{"compound": "Al2Er6Ge7", "space_group": "No. 12", "method": "r²SCAN", "shear modulus [GPa]": 58, "E [GPa]": 142}
{"compound": "YSe(100) grown on Y2SiO5(10-1)", "method": "r²SCAN+rVV10", "shortest interatomic distance across the interface [Å]": 2.21, "interfacial dipole [eV]": -0.272}
{"compound": "P(010) covered by hexagonal BN(0001)", "method": "r²SCAN+rVV10 with HSE06 band edges", "VBO (BN relative to P) [eV]": -2.30, "CBO (BN relative to P) [eV]": 2.82}
{"compound": "GeS/SnSe2 van der Waals heterostructure", "method": "r²SCAN+rVV10 with HSE06 band edges", "CBO (GeS relative to SnSe2) [eV]": 1.78}